DFT results

Task: estimate the harmonic transition-state theory on RPBE//rev-vdW-DF2 result for Co(PF3)2* dissociation into Co(PF3)* and PF3* on the Co/Si-terminated CoSi(100) surface (remark: a bond is so stretched that an adsorbate may be little more than its pieces; no saddle, as the path falls straight to the products).
Answer: log10 of the forward rate constant in s⁻¹ (200 °C) 12.7, log10 of the forward rate constant in s⁻¹ (300 °C) 12.6 and log10 of the forward rate constant in s⁻¹ (400 °C) 12.6

Task: estimate the HSE06 ΔSCF on r²SCAN+rVV10 geometries result for clean m-WO3(001) (remark: its lab check passed, but had no case like this; its calibration, in a metal, may not carry over).
Answer: core-level W 4f7/2 binding energy (interior line, about 8 Å deep, from the vacuum level, calibrated to one measured line) 42.34 eV

Q: What does PBEsol + Landauer transport give for Cl at the Σ3 (110) twist grain boundary in bcc Mo (substituting for Mo, 4.75 solute atoms per nm²) (remark: the same calculation in r2SCAN missed its lab check on pure metals' clean boundaries; may not be converged)?
A: The specific resistance added to the clean boundary's is 0.314 fΩ m², the specific resistance is 1.05 fΩ m², the mean electron reflection probability is 55.8 % and the Landauer conductance per area is 0.5292 ×10¹⁵ S/m².

Task: estimate the LAK on r²SCAN geometries result for an O atom (bonded to 3 In and 1 Ga; 3.51 Å from the defect) at an O vacancy holding two H (charge 0; as two H on metals; the missing O was bonded to 3 In and 1 Zn; nearest metals In at 2.1 Å, In at 2.2 Å, Zn at 2.3 Å, In at 3.1 Å and In at 3.2 Å) in amorphous mixed oxide of indium, gallium and zinc in the atomic proportions 10:1:1 (remark: such values missed their lab check; a learned potential made the glass).
Answer: quadrupole coupling C_Q of ¹⁷O -2.00 MHz

Task: estimate the PBEsol ΔSCF on r²SCAN+rVV10 geometries result for a surface Ru atom (bonded to H and 9 Ru, and to Ge of the adsorbate; 0.1 Å above the adsorbate-free surface's top heavy atom; one of 3 alike) beside reacted GeH4 (split into GeH (on Ru) and 3 × H (on Ru)) on bare Ru(0001) (coverage 0.99 per nm²) (remark: its lab check passed, but had no case like this; other products may be lower).
Answer: core-level Ru 3d5/2 binding energy (from the Fermi level, calibrated to one measured line) 279.66 eV and core-level Ru 3d5/2 binding-energy shift (relative to the substrate's own line) -0.33 eV

Q: What does transition-state theory on r²SCAN+rVV10 give for pentakis(dimethylamido)tantalum adsorbed on a full inhibitor layer of acetylacetone (enol) (bound by Hacac → C5H7O2* + ½ H2; 2.7 per nm²), less one molecule per cell, on bare (111) face of copper (1.48 nm² supercell) (remark: not checked against measurements; with estimated vibrations)?
A: The Arrhenius activation energy of molecular desorption (250 °C) is 0.93 eV, the log10 of the prefactor of molecular desorption in s⁻¹ (250 °C) is 19.6, the log10 of the rate constant of molecular desorption in s⁻¹ (150 °C) is 8.5, the log10 of the rate constant of molecular desorption in s⁻¹ (250 °C) is 10.6 and the log10 of the rate constant of molecular desorption in s⁻¹ (350 °C) is 12.1.

Task: estimate the r2SCAN meta-GGA result for an O vacancy defect in alpha-quartz SiO2 (net magnetization 1 μB (q = +1), 0 μB (q = 0), metastable geometry for q = 0) (remark: one charge is never the lowest (negative U); such barriers missed their lab check, and real ones can be far lower).
Answer: Marcus capture barrier (electron capture at charge +1) 0.17 eV, classical capture barrier from the configuration-coordinate curves (hole capture at charge 0) 1.25 eV and Marcus capture barrier (hole capture at charge 0) 1.20 eV

Task: estimate the HSE06 hybrid DFT result for La replacing Hf in monoclinic HfO2 [No. 14] (charge +1, spin 1, about C1 symmetry, nucleus: Hf with 7 O at 2.00 to 2.31 Å, 2.11 Å from the atom with the most spin) (remark: a lower, rearranged state exists).
Answer: net spin on the atom (in its Voronoi cell) -0.013 electrons, net s spin on the atom (in its PAW sphere) -0.001 electrons and net d spin on the atom (in its PAW sphere) -0.013 electrons

Task: estimate the HSE06 ΔSCF on r²SCAN geometries result for an O atom (neighbours Ga at 1.88 Å (which has 4 O), Zn at 2.04 Å (4 O), Zn at 2.04 Å (5 O), In at 2.14 Å (5 O)) in non-crystalline InGaZnO4 (quenched structure 6, no defects) (remark: not checked against measurements; a learned potential made the glass).
Answer: core-level O 1s binding-energy shift (relative to its element's mean in the defect-free film) 0.70 eV

Q: What does r²SCAN on HSE06 geometries give for the complex formed by interstitial H and Au on a lattice site in diamond cubic Si (charge +1, spin 1/2, about C1 symmetry, nucleus: Si with 4 Si at 2.34 to 2.36 Å, 6.05 Å from the atom with the most spin)?
A: The net spin on the atom (in its Voronoi cell) is 0.036 electrons.

Q: What does r²SCAN+rVV10 give for an unsupported slab model of β-Ga2O3(100) built from 6 cation layers of the C2/m crystal (Miller indices referred to a 12.2 × 3.0 × 5.8 Å cell, 2×1 surface cell, 1 NH3 adsorbed per 35 Å² cell on each surface) (remark: not checked against measurements)?
A: The change from the bulk in the spacing between cation layers 1 and 2 (counted from the surface, mean of both faces) is 0.0 %, the change from the bulk in the spacing between cation layers 2 and 3 (counted from the surface, mean of both faces) is -0.9 % and the change from the bulk in the spacing between cation layers 3 and 4 (counted from the surface, mean of both faces) is -0.1 %.

Task: estimate the LAK on r²SCAN geometries result for a Zn atom (bonded to 4 O and 1 H; to 5 O without the defect; 1.68 Å from the defect) at an O vacancy holding one H (charge -1; as H on metal; the missing O was bonded to 2 In and 2 Zn; nearest metals In at 1.6 Å, In at 1.9 Å, In at 2.5 Å, Zn at 2.5 Å and Zn at 2.8 Å) in amorphous mixed oxide of indium, gallium and zinc in the atomic proportions 5:1:6 (remark: such values missed their lab check; a learned potential made the glass; it may ionize in a larger cell; metals trap two of the electrons, and in HSE06 such forms are almost never as stable as charge +1; includes a lasting rearrangement of the glass).
Answer: quadrupole coupling C_Q of ⁶⁷Zn 12.5 MHz

Q: What does HSE06 hybrid DFT give for interstitial hydrogen near the interface between amorphous Al2O3 and the underlying amorphous InGa3Zn2O8 (amorphous Al2O3 layer, 2.4 Å away from interface 2, bonded to 1 oxygen when the charge is +1 and to 2 aluminum when it is -1) (remark: one site in one model; one charge is only metastable; this method missed its lab check; includes rebonding)?
A: The vertical level above valence band of amorphous InGa3Zn2O8 (charge 0 to +1) is 0.46 eV, the relaxation energy after the vertical transition (charge 0 to +1) is 5.36 eV and the mass-weighted displacement ΔQ between the charge states (+1/0) is 6.4 amu^½ Å.

Task: estimate the dielectric-dependent range-separated hybrid r²SCAN result for Bi_O defect in a free-standing BiOCl monolayer (remark: the same atoms are lower as another defect; one charge is never the lowest in HSE06 (negative U); such values missed their lab check).
Answer: transition level above valence band (+1/0) 2.97 eV, transition level below conduction band (+1/0) 1.97 eV, transition level relative to the vacuum level (+1/0) -5.84 eV, transition level above valence band (0/-1) 2.78 eV, transition level below conduction band (0/-1) 2.15 eV and transition level relative to the vacuum level (0/-1) -6.02 eV

Q: What does B3LYP-D4/C-PCM give for the first transition state in the aqueous cleavage of the Ga-N bond of Ga(OH)2(H2O)-NHGa(OH)2(H2O) (a cluster model of GaN) by HF2⁻ with NH4⁺ (3 further explicit waters, etchant at 1 mol/L, its parts already together, a path on which the metal first binds the new group; at this point: Ga-F forms)?
A: The Ga-N distance (bond to the leaving group) is 1.958 Å, the magnitude of the imaginary frequency is 116 cm-1, the Ga-F distance (forming bond) is 2.479 Å and the angle between the forming bond and the bond to the leaving group is 80 degrees.

Task: estimate the CCSD(T)//ωB97X-D3(BJ) result for the loss of S⁻ from SeS2 on gas-phase electron attachment to leave neutral SeS (remark: not checked against measurements).
Answer: thermochemical threshold energy at 0 K 0.30 eV

Task: estimate the r²SCAN+rVV10 result for the band of the antisymmetric C-H stretch of CH3 bonded to Si (2 modes per cell) at the reacting site after the step SiH3CH3(g) → SiH2CH3* + H* (at two bonded surface atoms (bare Ge and bare Ge)) on (110)-oriented germanium with hydrogen surface termination outside the reaction site (cell area 1.4 nm²) (remark: the product may have lower forms).
Answer: mean length of the stretching bonds 1.093 Å and Cartesian force constant between the bond's two atoms (along the bond) 30.3 eV/Å²

Q: What does BEEF-vdW on rescaled rev-vdW-DF2 geometries give for substitutional Ta (Ru site, 4.2 Å deep) in Ru/Si-terminated RuSi(110) (CsCl prototype) (remark: the same calculation in rev-vdW-DF2 missed its lab check on pure metals)?
A: The substitution energy (Ta taken from solid Ta, Ru returned to solid Ru) is 1.95 eV.

Task: estimate the PBEsol on HSE06 geometries result for P replacing N in wurtzite AlN [No. 186] (charge +1, spin 1/2, about C3v symmetry, nucleus: Al with 4 N at 1.90 to 1.91 Å, 3.1 Å from the atom with the most spin) (remark: the isotropic part lacks core polarization).
Answer: isotropic ²⁷Al hyperfine coupling a 9.67 MHz and axial ²⁷Al hyperfine coupling b (A∥ = a + 2b) 0.31 MHz

Task: estimate the ωB97M-V without VV10//ωB97X-D3(BJ) result for gaseous CuCp(PMe3) (name: (cyclopentadienyl)(trimethylphosphine)copper).
Answer: dipole moment 5.45 D

Q: What does r²SCAN+rVV10 give for one Ag atom on suspended single-layer 1H-WS2 containing one W vacancy (remark: not checked against measurements; leaving the opening costs more)?
A: The barrier to pass through the sheet from where it lands is 0.02 eV.

Task: estimate the RPBE result for V_TaV_Si in Ta2Si [No. 140] (remark: the same calculation in r2SCAN missed its lab check on diffusion in compounds).
Answer: effective formation energy (stoichiometric crystal at 300 °C) 4.78 eV

Q: What does DFT (PBEsol) give for ZrO2 (Pca2₁) doped with Ge at 6.25% of the cation sublattice ((001) film, ε_xx = ε_yy = +2%, single SQS cell (Zr30Ge2O64), lowest unconstrained switching pathway found, 32 f.u. switched) (remark: not checked against measurements; the path passes a structure below both polar states; its saddle is one of uniform reversal)?
A: The switching barrier is 0.4 meV per formula unit.

Task: estimate the transition-state theory on rev-vdW-DF2//r²SCAN+rVV10 result for the ligand transfer F* + Al(CH3)3 → CH3* + AlF(CH3)2, which hands CH3 to a top Sn atom (originally bonded to 6 F) on SnF4(001) (1.65 nm² cell) (remark: r2SCAN+rVV10 missed its lab check on barriers; a higher saddle may lie on the way; a lower path may exist).
Answer: log10 of the rate of crossing the barrier in s⁻¹ (from the gas at 1 Torr, per free site, 150 °C) 0.8, log10 of the rate of crossing the barrier in s⁻¹ (from the gas at 1 Torr, per free site, 250 °C) 0.5 and log10 of the rate of crossing the barrier in s⁻¹ (from the gas at 1 Torr, per free site, 350 °C) 0.3